Calculated properties

Crystal	Symmetry	Case	Theory	Average DOS within approximately ±0.2 eV of the Fermi level [states/eV per atom]
tetragonal Ga5CoY	P4/mmm, No. 123	keeping the UCoGa5 lattice	BEEF-vdW	0.311
monoclinic Al4Cu4NiCo	Cm, No. 8	at 4.5 GPa	DFT (LDA)	0.516